sodium platinum selenide (Na2PtSe2) (Cmc21) / PBEsol / V/N: 22.3 A^3/atom
silver platinum silicide (AgPt2Si) (C2/m) / MACE-MPA-0 (machine-learned potential) / V/N: 16.0 A^3/atom